Computed values

triclinic C10H14N3O8P in P-1, #2
functional: r2SCAN+rVV10
hole effective mass at 4° from the a axis: 15 m0

Pd5Ag4Au in P4/mmm
functional: DFT-r2SCAN
palladium 4d occupation number per atom: 9.5
normalized first moment of the occupied Pd 4d projected density of states about EF: -1.99 eV
silver 4d occupation number per atom: 9.8
normalized first moment of the occupied Ag 4d projected density of states about EF: -4.31 eV
gold 5d occupation number per atom: 9.7
normalized first moment of the occupied Au 5d projected density of states about EF: -4.07 eV

scheelite-type NbEuO4
functional: DFT-r2SCAN
E_hull: 0.0 meV per atom
energy of cohesion: 6.48 eV atom⁻¹
crystal density: 6.64 g/cm^3

MgAu4 in I4/m
functional: DFT-r2SCAN
compression modulus: 132 GPa

YMnCuGe2 in I-4m2
functional: DFT-r2SCAN
real part ε1 of the complex permittivity for 633 nm light: 3.1
ε2 at 633 nm: 17

hexagonal Ru3Sc5 in P63/mcm, #193
functional: DFT-r2SCAN
DOS at EF: 0.67 per eV per atom

tetragonal Ru2MgLa2Sr4O12 in P4/nmm, #129
functional: DFT-r2SCAN
heat of formation: -2.71 eV atom⁻¹

rhombohedral Co10Mn4CrGe5 in R-3m, #166
functional: DFT-r2SCAN
Cr 3d PDOS at EF (states/eV/Cr atom): 0.77
Mn 3d PDOS at EF (states/eV/Mn atom): 0.32
Co 3d PDOS at EF (states/eV/Co atom): 0.27
Ge 4s PDOS at EF (states/eV/Ge atom): 0.024
Ge 4p PDOS at EF (states/eV/Ge atom): 0.14